{"formula": "trigonal SnGe5", "sg": "P3m1, No. 156", "case": "In substitutional on Sn, 1 out of 4", "xc": "LDA", "mean density of states in a window of roughly ±0.4 eV centred on EF [states/eV per atom]": 0.112}
{"formula": "zinc blende GaSb", "sg": "F-43m, No. 216", "case": "(110) slab, slab thickness = 10.8 Å", "xc": "PBE", "remark": "doubtful: it includes the strain energy of another functional's geometry", "E_surf [J/m2]": 0.45}
{"formula": "HfCl4", "sg": "P2/c", "xc": "PBE", "calculated energy band gap [eV]": 3.95}
{"formula": "L12 FeNi3", "case": "(111) slab, slab thickness = 8.2 Å", "xc": "WC", "remark": "doubtful: it includes the strain energy of another functional's geometry", "E_surf [J/m2]": 2.34}
{"formula": "fcc Cu", "case": "(110) slab, slab thickness = 5.0 Å", "xc": "LDA", "remark": "doubtful: it includes the strain energy of another functional's geometry", "E_surf [J/m2]": 2.06, "observed": "Cu (Fm-3m): mean surface energy 1.67 J/m² (solid-vapour, used for boundary data at 1065 C)"}
{"formula": "monoclinic GaAl2InZn2O8", "sg": "Cm, No. 8", "xc": "MACE-MPA-0+D3(BJ) (machine-learned potential)", "E_form [eV per atom]": -2.25}
{"formula": "tetragonal Ga2CrNb5", "sg": "P-4m2, No. 115", "xc": "vdW-DF", "mean density of states in a window of roughly ±0.4 eV centred on EF [states/eV per atom]": 1.086, "spin polarization near the Fermi level [%]": -16.57, "highest spin magnetic moment among all atomic sites [μB]": 1.677}
{"formula": "tetragonal RuCePO", "sg": "P4/nmm, No. 129", "xc": "PBE", "mean density of states in a window of roughly ±0.2 eV centred on EF [states/eV per atom]": 0.270, "spin polarization near the Fermi level [%]": -4.02, "highest spin magnetic moment among all atomic sites [μB]": 1.014}
{"formula": "diamond cubic Si", "case": "neutral native Si interstitial, pure-element reservoirs, 32-atom supercell", "xc": "PBE", "formation enthalpy [eV]": 3.74}
{"formula": "InGaAlP3", "sg": "P3m1", "xc": "PET-OMAD-S (machine-learned potential)", "E_form [eV per atom]": -0.37}
{"formula": "trigonal Nb2HfSnS8", "sg": "P3m1, No. 156", "case": "neutral native Nb interstitial, cell size N_atoms = 48", "xc": "PBE+D3(BJ)", "mean density of states in a window of roughly ±0.4 eV centred on EF [states/eV per atom]": 0.359}
{"formula": "hafnon (HfSiO4)", "case": "neutral O-site vacancy, pure-element reservoirs, 36-atom supercell", "xc": "MACE-MPA-0 (machine-learned potential)", "formation enthalpy [eV]": 5.93}